DFT results

formula  space group  case  theory  remark  core-level Mo 3d binding-energy shift (relative to the perfect crystal) [eV]  initial-state part of the Mo 3d shift (relative to the perfect crystal) [eV]  final-state (screening) part of the Mo 3d shift (relative to the perfect crystal) [eV]
molybdenite (molybdenum(IV) sulfide)  P63/mmc, no. 194  substitutional P on the S site, 2H polytype, at the measured lattice, charge -1, atom: Mo with 5 S at 2.39 to 2.41 Å and 1 P at 2.44 Å, 2.4 Å from the defect  r2SCAN ΔSCF  such values missed their lab check, which had only other elements  -0.71  -0.72  0.01